rhombohedral Ca3MoO6 (No. 148), neutral missing molybdenum atom (v_Mo), site 3a at 0 0 0, Mo-rich
functional: r²SCAN
unrelaxed defect formation energy: 18.29 eV

Ti3SnO8 (Immm), neutral Sn vacancy, Sn-rich
functional: r²SCAN
unrelaxed defect formation energy: 12.72 eV
ΔM_tot: 2 μB

monoclinic CuInTeS (No. 9), neutral missing indium atom (v_In), In-rich
functional: r²SCAN+rVV10
unrelaxed defect formation energy: 3.01 eV

tetragonal MnFeAs, neutral missing iron atom (v_Fe), Fe-rich
functional: r²SCAN
unrelaxed defect formation energy: 0.24 eV

tetragonal Sr4CaMn2O6S2 (No. 115), neutral missing strontium atom (v_Sr), site 2g at 0 0.5 0.2, Sr-rich
functional: r²SCAN
unrelaxed defect formation energy: 7.06 eV

stannite Cu2MnSnSe4, neutral missing tin atom (v_Sn), Sn-rich
functional: r²SCAN
unrelaxed defect formation energy: 3.24 eV

monoclinic ZrMo2O8 (No. 12), neutral missing molybdenum atom (v_Mo), Mo-rich
functional: r²SCAN+rVV10
unrelaxed defect formation energy: 17.95 eV
ΔM_tot: 2 μB

hexagonal CrNb3S6 (No. 182), neutral missing niobium atom (v_Nb), site 4f at 1/3 2/3 0.5, Nb-rich
functional: r²SCAN
unrelaxed defect formation energy: 5.30 eV

ZnCr2Se4 (Fd-3m), neutral Cr vacancy, Cr-rich
functional: r²SCAN
unrelaxed defect formation energy: 4.58 eV

orthorhombic Sn3GeO8 (No. 71), neutral missing germanium atom (v_Ge), Ge-rich
functional: r²SCAN
unrelaxed defect formation energy: 13.22 eV
ΔM_tot: 2 μB

Bi2(SeO3)3 (P21/c), neutral Se vacancy, site 4e at 0.07 0.72 0.12, Se-rich
functional: r²SCAN
unrelaxed defect formation energy: 8.57 eV
ΔM_tot: 2 μB

6H-SiC, neutral missing silicon atom (v_Si), site 2a at 0 0 0, Si-rich
functional: r²SCAN
unrelaxed defect formation energy: 8.37 eV
ΔM_tot: 0.0 μB